At the RPBE + transition-state theory with a kT/h prefactor level, a Si dangling bond (backed by two Si and one O) near the interface of SiO2 on Si(001) under 1.5% biaxial tension (0.7 Å into the Si from interface 2, total charge 0, reaction: Si• + H2 → Si-H + H) (remark: one path at one site in one model; the released atom ends up bonded, not free; the same calculation in HSE06 missed its lab check) shows a log₁₀ of the forward reaction rate (s⁻¹) including zero-point energy at 125 °C of 9.5, a log₁₀ of the forward reaction rate (s⁻¹) including zero-point energy at 400 °C of 11.1, a log10(k_rev/s⁻¹) with zero-point energy correction at 125 °C of 9.0 and a log10(k_rev/s⁻¹) with zero-point energy correction at 400 °C of 10.9.